Calculated properties

At the GGA-PBE level, trigonal CdMn3Se4 [P3m1, No. 156] (+0.8% biaxial strain in the (0001) plane) shows a magnetic moment per atom of 1.88 μB per atom. According to MS2, MgZn3SSe3 [Pm] (-2% biaxial strain in the (001) plane) has a calculated lowest direct bandgap of 1.995 eV. According to GGA-PBEsol, tetragonal Fe2CoNi [P4/mmm, No. 123] (remark: without LO-TO splitting) has a highest phonon wavenumber at q = 0 (without LO–TO splitting) of 316 cm^-1. According to GGA-PBEsol, hexagonal CoFe [P-6m2, No. 187] (+2% uniaxial strain along [0001]) (remark: doubtful) has a D(E) averaged from about 0.2 eV below to about 0.2 eV above E_F of 1.772 states/eV per atom, an average v_F of 2.561 10⁵ m/s, an E_strained − E_unstrained of 6.304 meV/atom and a uniaxial tensile stress (negative in compression) of 9.835 GPa. According to GGA-PBEsol, tetragonal In2AsP [P-4m2, No. 115] (+1.2% biaxial strain in the (001) plane) has a strain perpendicular to the (001) plane of -1.330 %. According to r2SCAN+D3(BJ), trigonal Al2B2N3Sb [P3m1, No. 156] has a D(E) averaged from about 0.2 eV below to about 0.2 eV above E_F of 0.085 states/eV per atom. When SiO2 (I-42d) is measured, a = 5.07, c = 7.17 Å (β-cristobalite). When SiO2 (γ-tridymite (orthorhombic)) is measured, the density is 2.26 g/cm³ (293 K). At the DFT-LDA level, SiO2 [I-42d] shows a unit-cell edge length a of 4.928 Å, a c-axis lattice parameter of 7.284 Å and a mass density of 2.256 g/cm3. According to DFT-LDA, rhombohedral ScAlO3 (scandium aluminate) [R32, No. 155] (remark: doubtful: it includes the strain energy of another functional's geometry) has a ΔH_f of -3.58 eV/atom. According to r²SCAN, monoclinic Ag3Cu3In2 [Pm, No. 6] (remark: doubtful: it includes the strain energy of another functional's geometry) has a ΔH_f of 0.03 eV/atom. At the EAM (force field) level, hexagonal close-packed rhenium (+1.5% biaxial strain in the (0001) plane) shows an E_strained − E_unstrained of 15.10 meV/atom and a half-trace of the in-plane stress tensor (compression negative) of 10.78 GPa. According to HSE06@PBE, La2Se2HI [Pmm2] (+2% biaxial strain in the (100) plane) has a calculated bandgap of 1.07 eV. According to SevenNet-l3i5 (machine-learned potential), Zn2Al2O5 [P63/mmc] (-2% biaxial strain in the (10-10) plane) has an E_strained − E_unstrained of 6.958 meV/atom and a half-trace of the in-plane stress tensor (compression negative) of -5.272 GPa. In the lab, unstrained Nb2O5 (orthorhombic, Pbam) shows a band gap of 3.5 eV. At the HSE06+D3(BJ) level, B-niobium(V) oxide [C2/c, No. 15] (+0.8% uniaxial strain along [010]) shows a calculated lowest direct bandgap of 4.197 eV. According to HSE06@PBE, monoclinic sodium hydroxide has a calculated bandgap of 4.58 eV. At the GGA-PBE level, rhombohedral Zn3Au3GaSb [R3m, No. 160] shows a volume per atom of 18.9 Å3/atom. At the GGA-PBEsol level, stannite copper cadmium tin selenide [I-42m, No. 121] (-0.5% biaxial strain in the (001) plane) (remark: doubtful) shows a strain perpendicular to the (001) plane of 0.734 %.